## N_O in a-InGaZnO4 (cooling rate 3 K/ps), charge 0, with N bonded to Ga at 1.88 Å, In at 2.08 Å, In at 2.13 Å
r2SCAN results
remark: a learned potential made the glass
QTAIM charge of that N atom: -1.12 e

## N_O in a-In2O3, charge 0, with N bonded to In at 2.16 Å, In at 2.21 Å, In at 2.24 Å
r2SCAN results
remark: a learned potential made the glass
QTAIM charge of that N atom: -1.13 e

## substitutional nitrogen impurity (N_O) in amorphous In-Ga-Zn-O of composition In:Ga:Zn = 5:1:6, charge 0, with N bonded to Zn at 1.92 Å, Zn at 1.93 Å, Zn at 1.95 Å, Zn at 1.96 Å
r2SCAN results
remark: a learned potential made the glass
QTAIM charge of that N atom: -1.24 e

## N_O in a-Ga2O3, charge 0, with N bonded to Ga at 1.88 Å, Ga at 1.89 Å, Ga at 1.92 Å
r2SCAN results
remark: a learned potential made the glass
QTAIM charge of that N atom: -1.17 e

## substitutional nitrogen impurity (N_O) in amorphous In-Ga-Zn-O of composition In:Ga:Zn = 2:3:1, charge 0, with N bonded to Ga at 1.87 Å, Ga at 1.90 Å, In at 2.18 Å
r2SCAN results
remark: a learned potential made the glass
QTAIM charge of that N atom: -1.20 e

## one N atom replacing one O atom in amorphous In-Zn oxide (In:Zn atomic ratio 1:3), charge 0, with N bonded to Zn at 1.95 Å, Zn at 1.96 Å, Zn at 2.01 Å, In at 2.07 Å
r2SCAN results
remark: a learned potential made the glass
QTAIM charge of that N atom: -1.32 e

## N on O's site in amorphous In-Zn oxide (In:Zn = 1:5), charge 0, with N bonded to Zn at 1.93 Å, Zn at 1.94 Å, Zn at 1.95 Å, Zn at 1.97 Å
r2SCAN results
remark: a learned potential made the glass
QTAIM charge of that N atom: -1.29 e